Simulation summary

According to DFT (r2SCAN), Sb-doped InGaZnO4 (R3m, 11.1% of Zn sites substituted, 1.4×10²¹ cm⁻³) (crystalline, Ga and Zn in distinct layers, ordered neutral dopants, lattice constants fixed at pristine r2SCAN values, dopant site symmetry m, SOC neglected) (remark: not checked against measurements; another form is close in energy, and other methods may prefer it) has a theoretical mean energy of the Sb s level in the gap (above the valence band edge) of 1.38 eV, a theoretical bottom of the Sb s level in the gap (above the valence band edge) of 1.20 eV, a theoretical top of the Sb s level in the gap (above the valence band edge) of 1.44 eV, a filling of the Sb s level in the gap of 100 % and a share on Sb of the Sb s level in the gap of 29 %.